Simulation summary

At the r2SCAN+rVV10 level, the band of the Ru-C stretch of CH bonded to two C and Ru (2 modes per cell) at the reacting site before the step O-Ru(EtCp)* + N2H4 → O-Ru(NHNH2)* + EtCpH (earlier: Ru(EtCp)(dmpd) binds at O-H and loses dmpd as Hdmpd; dmpd = 2,4-dimethylpentadienyl) on SiO₂(101) (α-cristobalite, 4.9 single silanols/nm²) (lateral cell size 1.6 nm²) (remark: such values missed their lab check in r2SCAN+rVV10; less sure, as it couples to atoms that were held) shows a harmonic wavenumber (intensity-weighted mean) of 445 cm-1 and a harmonic wavenumber with D in place of H of 417 cm-1.
According to DFT-PBEsol, the band of the bend of OH bonded to In and Zr (the highest in wavenumber of 3 such; one mode per cell) at the reacting site after the step O-ZrCl3* + H2O → O-ZrCl2(OH)* + HCl (earlier: ZrCl4 binds at O-H and loses Cl as HCl) on amorphous InGaZnO4 with 6.9 OH per nm² (1.2 nm² cell) (remark: such values missed their lab check in r2SCAN+rVV10; one small patch, and a learned potential made the glass; other bonds also changed, which the equation doesn't show; the product may have lower forms) has a harmonic wavenumber of 1134 cm-1.